bare Mo(110), C atom (bonded to H, 2 C and Hf; one of 10 alike) of intact adsorbed HfCp2Cl2, coverage 0.89 per nm² by r²SCAN on r²SCAN+rVV10 geometries (remark: at best metastable, as a reacted form is lower; a charge-transfer final state, so the main line may lie higher) -> Bader charge of C with the core hole (hole charge included) -1.30 e, gain in QTAIM electron population of the adsorbate due to the core hole (exaggerates the charge transfer) 0.80